Computed values

Na₃AsS₄ in P4̄2₁c by r2SCAN => net spin moment 0.00 μB per atom